DFT results

crystal & case & theory & remark & Arrhenius activation energy of molecular desorption (250 °C) [eV] & log10 of the rate constant of molecular desorption in s⁻¹ (150 °C) & log10 of the rate constant of molecular desorption in s⁻¹ (250 °C) & log10 of the rate constant of molecular desorption in s⁻¹ (350 °C) & log10 of the rate constant of molecular desorption in s⁻¹ (450 °C) \\
\hline
amorphous SiO$_2$ with 4.1×10¹⁴ OH/cm² & (tert-butyl)phosphine adsorbed, 1.45 nm² surface unit cell & transition-state theory on ωB97M-V//r²SCAN+rVV10 & not checked against measurements; one patch of a glass that a learned potential made; the slab has a lower form & 0.72 & 8.1 & 9.8 & 10.9 & 11.6 \\